Calculated properties

With r2SCAN, we obtain for V3PN (Cmcm) a modulus of elasticity in shear of 121 GPa and a Young's modulus E of 312 GPa. Calculations on ZrTa2C2 (Immm) with r²SCAN+rVV10 yield a calculated Eg of 0.0 eV. With r²SCANh, we obtain for Bi8Ga16TeS31 (P1) a calculated electronic band gap Eg with SOC included of 2.35 eV, a D_calc of 4.60 g/cm³ and an E_compound − E_competing phases of 6 meV/atom. Calculations on an isolated Al impurity in Ti3SiC2 MAX phase with r2SCAN yield an E_sol(Al_C) of 4.76 eV, a heat of solution of aluminum on the carbon sublattice at the solubility limit of 5.09 eV and an Al_C defect relaxation volume ΔV_rel of 12.8 Å³.